hydroxylated Al2O3(0001) of the α phase, with 15.3 bridging OH groups per nm², reaction O-H* + Al(acac)3 → O-Al(acac)2* + Hacac (first ligand exchange), 1.37 nm² cell by r²SCAN+rVV10 (remark: crowded by its periodic images; other bonds change too) -> TS bond length of the new H-O bond 1.18 Å, TS bond length of the new Al-O bond 1.87 Å, TS bond length of the scissile O-H bond 1.28 Å, interatomic Al-O distance at the TS for the shorter of two bonds that break 1.90 Å, transition-state Al-O bond length, longer of the two bonds broken 3.79 Å, lower bound on the magnitude of the TS imaginary frequency 547 1/cm
Si(100)-(2×1), with one H on each dimer atom, reaction Si-H* + Sb(OEt)3 → Si-Sb(OEt)2* + EtOH (ligand exchange on a hydrogen-ended surface), 1.18 nm² cell by r²SCAN+rVV10 -> transition-state interatomic distance of the H–O bond made in the reaction 1.11 Å, transition-state interatomic distance of the Sb–Si bond made in the reaction 3.66 Å, TS bond length of the Si–H bond that is cleaved 1.96 Å, TS bond length of the Sb–O bond that is cleaved 2.12 Å, lower bound on ν_imag at the transition state 132 1/cm